Q: What does optB88-vdW give for As4CdGe2Mg (space group No. 82) (remark: doubtful: it includes the strain energy of another functional's geometry)?
A: The enthalpy of formation is -0.17 eV/atom.

Task: estimate the PBEsol+SOC result for AgZn2Zr (space group No. 225).
Answer: elastic tensor component C44 61.60 GPa, ν (Hill average) 0.332, polycrystalline longitudinal sound velocity 4.622 km/s, S-wave velocity of the polycrystalline material 2.319 km/s and Debye temperature from elastic constants 306.1 K

Q: What does PET-MAD-S 1.6 (machine-learned potential) give for CMoNTi3 (space group No. 38)?
A: The G_Hill is 109.6 GPa, the Young's modulus (Voigt–Reuss–Hill average) is 281.6 GPa, the ν (Hill average) is 0.284, the polycrystalline longitudinal sound velocity is 7.871 km/s, the S-wave velocity of the polycrystalline material is 4.319 km/s and the Debye temperature from elastic constants is 617.6 K.

Task: estimate the HSE result for Hf3ZrCN3 (space group Pm-3m) (+1.6% biaxial strain in the (110) plane).
Answer: mean density of states in a window of roughly ±0.2 eV centred on E_F 0.223 states/eV per atom, energy difference ΔE with respect to the unstrained lattice 10.89 meV/atom and avg. in-plane stress (+ = tension) 9.044 GPa

Task: estimate the r²SCAN result for Cd5SSeTe3 (space group No. 160).
Answer: effective mass of electrons 0.10 m_e

Task: estimate the r²SCAN result for BrCaNSr (space group No. 164).
Answer: calculated band gap E_g 2.46 eV

Q: What does HSEsol give for LaMg3 (space group No. 221) (remark: without LO-TO splitting)?
A: The highest phonon wavenumber at q = 0 (without LO–TO splitting) is 199 cm-1.

Task: estimate the HISS result for HfO5W (space group No. 38).
Answer: calculated band gap E_g 1.88 eV